| crystal | system | method | remark | result |
|---|---|---|---|---|
| free-standing HfO<sub>2</sub> slab (parent phase: polar orthorhombic Pca21, orientation: (101), cation layers: 8) | polarization axis c, -1.5% applied biaxial strain, adsorbate-free | one-shot HSE06 on r2SCAN+rVV10 orbitals and geometries | not checked against measurements; it may have no barrier to the lower form; only metastable; the k-mesh can miss a band edge | ionisation potential at the positive polar surface 4.71 eV; IP on the negative side of the polarization 7.58 eV; electron affinity (positive polarization face) 1.40 eV; EA (negative polar face) 4.27 eV; computed bandgap (counting any surface states) 3.31 eV |
| a free-standing (100) film of 6 cation layers cut from cubic (fluorite, Fm-3m) CeO2 | with 1 HF taken up on each face per 29 Å² cell | HSE06 on r2SCAN+rVV10 geometries | this method missed its lab check; sensitive to the arrangement of H; the k-mesh can miss a band edge | mean bulk-based ionization potential (IP) of the top and bottom surfaces 8.33 eV |
| free-standing Hf<sub>0.5</sub>Zr<sub>0.5</sub>O<sub>2</sub> slab (parent phase: tetragonal P42/nmc, orientation: (101), cation layers: 5) | planes indexed in a 3.6 × 3.6 × 5.2 Å lattice, alternating hafnium and zirconium planes, NH replacing oxygen at 4 site(s) per 45 Å² on each face | one-shot HSE06 on r2SCAN+rVV10 orbitals and geometries | not checked against measurements; sensitive to the arrangement of H; the k-mesh can miss a band edge | ionization energy of the surface with the lower vacuum level 5.95 eV; computed bandgap (counting any surface states) 5.16 eV |
| freestanding (0001)-oriented film of wurtzite ZnO (P63mc, 6 cation layers thick) | (2×2) surface cell of 36 Å², Cl⁻ added to the positive face and H⁺ to the negative face, 4 of each | r2SCAN+rVV10 | not checked against measurements; some molecules are loosely bound and turn easily; sensitive to the arrangement of H; the k-mesh can miss a band edge | ionisation potential at the positive polar surface 7.24 eV; IP on the negative side of the polarization 4.09 eV; electron affinity (positive polarization face) 5.65 eV; EA (negative polar face) 2.51 eV; computed bandgap (counting any surface states) 1.59 eV |